Crystal & System & Theory & Remark & Result \\
\hline
Cl⁻ production by DEA to gas-phase ReOCl with ReO as the neutral fragment & - & r2SCAN-D4//ωB97X-D3(BJ) & not checked against measurements; a ground state's spin is unsure; lacks the spin-orbit correction & thermochemical threshold Eth(0 K) 1.27 eV \\
cubic In2O3 & fluorine in an interstitial position adjacent to substitutional germanium on the indium site, charge +1, spin 1/2, on the In site with 6 O at a mean 2.18 Å, about C1 symmetry, nucleus: In with 6 O at 2.10 to 2.37 Å, 2.37 Å from the atom with the most spin & PBEsol on HSE06 geometries & a lower, rearranged state exists & e²Qq/h of ¹¹⁵In -179 MHz; Voronoi spin population of the atom -0.003 electrons \\